Sc2MnZrO6 [#146] / r²SCAN / volume: 12.0 Å³/atom